compound	symmetry	system	functional	remark	result
AlScCu₂O₄	C2/m	+0.5% uniaxial strain parallel to [010]	GGA-PBEsol	doubtful	hole mass (harmonic mean over directions) 5.347 m_e
demicheleite-(Cl) (BiSCl)	Pnma	-1.5% uniaxial strain along [010]	PBE+D3(BJ)	-	hole mass (harmonic mean over directions) 0.692 m_e; energy relative to the unstrained cell 1.050 meV/atom; uniaxial stress, positive in tension -0.821 GPa